First-principles data

r2SCAN+rVV10 predicts that orthorhombic Ge2 N2 O1 (#36) has a calculated density of 4.62 g/cc, a signed distance to the hull of all other phases (positive above) of 28 meV/atom and a cohesive energy of 4.81 eV/atom.

r²SCAN predicts that tetragonal Ba3 O6 Tl2 (#139) has a calculated density of 7.50 g/cc, a signed distance to the hull of all other phases (positive above) of 7 meV/atom and a cohesive energy of 4.43 eV/atom.

r2SCAN+rVV10 predicts that monoclinic Bi2 Cl2 Mo1 O5 (#12) has a computed E_g (direct) of 2.55 eV and a computed band gap including spin-orbit coupling of 2.40 eV.

the study of a defect (r2SCAN, against HSE06's band edges, with one trapped carrier's self-interaction removed) predicts that a Ca dopant on a La site (Ca_La) in rhombohedral La6 O12 Te1 (#148) has a dopant formation energy at mid-gap of 0.38 eV.

r²SCAN gives the (113) surface of Hf3NiPt2 (Cmcm) (no spin) a WF of 4.1 eV.

r2SCAN+rVV10 predicts that the monoclinic C4 Ir1 Yb3 (40-1) surface (#12) has a surface energy of 1.6 J/m2.

r²SCAN gives NaNpO3 (Pnma) a V/N of 14 A^3/atom.

r2SCAN+rVV10 gives the cubic Nb3 V1 (110) surface (#225) a surface energy of 2.5 J/m2.

r²SCAN gives rhombohedral Lu1 Nb3 O6 (#148) a computed band-gap energy of 0.5 eV.

r²SCAN predicts that cubic C6 Cs2 Hg1 N6 Ru1 (#225) has a magnetic moment of 0.0 μB/atom.

GGA-PBEsol predicts that the hexagonal C2 Cl2 P1 Zr4 (0001) surface (#194) has a WF of 4.3 eV.

r²SCAN gives Co3Ni2BeGe3 (P63/mmc) a computed band-gap energy of 0.0 eV.

r2SCAN+U predicts that monoclinic Cu1 Mn1 O6 Te1 (#5) has a calculated density of 5.88 g/cc and a signed distance to the hull of all other phases (positive above) of 21 meV/atom.

r²SCAN gives interstitial H in GaAl2P3 (Cc) (remark: may include the filling of a band) a binding energy of a single interstitial H atom of -2.08 eV.

r²SCAN predicts that rhombohedral Rh1 Te6 Zr2 (#166) has a signed distance to the hull of all other phases (positive above) of 40 meV/atom and a DOS at the Fermi level of 0.43 per eV per atom.

r2SCAN+rVV10 gives tetragonal NbS (niobium monosulfide) (#129) a maximum phonon frequency ω_max at the Gamma point (no NAC) of 310 cm^-1.

G₀W₀@r2SCAN gives RbLiBa2Th4CO3F12 (Cmme) a computed QP gap at the G0W0 level of 4.64 eV.

r²SCAN predicts that orthorhombic Bi1 Mg5 Pd5 Rh1 (#47) has a computed band-gap energy of 0.0 eV.

GGA-PBEsol gives hexagonal Al26 B54 Lu1 (#191) a magnetic moment of 0.0 μB/atom.

r2SCAN+U gives the neutral Ni vacancy (V_Ni) in rhombohedral Fe1 Li3 Ni1 O8 Sc3 (#166) (μ_Ni at the Ni-rich limit) a defect formation enthalpy ΔH_f of 0.3 eV.

r²SCAN gives the (100) surface of TlIn16Se7S16 (Pmm2) (remark: perhaps lowered by a distortion) a surface energy of 0.4 J/m2.

r²SCAN predicts that the tetragonal Ag1 Ni4 O8 (321) surface (#87) has a WF of 6.1 eV.

r²SCAN gives the trigonal Al2 Ge2 La1 (01-12) surface (#164) a surface energy of 0.8 J/m2.

r2SCAN+rVV10 predicts that rhombohedral As2 S1 Te2 (#166) has a calculated density of 5.65 g/cc, a signed distance to the hull of all other phases (positive above) of 28 meV/atom and a cohesive energy of 2.87 eV/atom.

r²SCAN gives tetragonal Co24 Lu1 Mn23 (#139) a V/N of 12 A^3/atom.

r2SCAN+U ΔSCF, scaled to measurement predicts that orthorhombic H8 La3 Na11 O6 (#65) (site: La1) has an estimated lowest 4f→5d absorption energy of Ce³⁺ of 2.31 eV.

r²SCAN predicts that tetragonal Ni1 Pd1 Pt2 (#123) has a bulk modulus B of 230 GPa.

r2SCAN+rVV10 predicts that monoclinic K2 S1 Se2 Sn1 (#12) has a magnetic moment of 0.0 μB/atom.

r²SCAN predicts that tetragonal Br5 Cu2 V1 (#87) has a calculated density of 5.00 g/cc, a signed distance to the hull of all other phases (positive above) of 77 meV/atom and a DOS at the Fermi level of 0.55 per eV per atom.

r²SCAN gives the (100) surface of Fe6Al2C (Fm-3m) a surface energy of 2.1 J/m2.

r2SCAN+D4 gives CuGa2O3(OH) (P21/c) a magnetic moment of 0.0 μB/atom.

r²SCAN gives the monoclinic Hf1 La2 Mg2 O12 W1 Zn2 (120) surface (#13) a surface energy of 1.3 J/m2.